Task: estimate the PBE+D4 result for In8Al3GaP12 (P1).
Answer: average electron effective mass 0.10 mₑ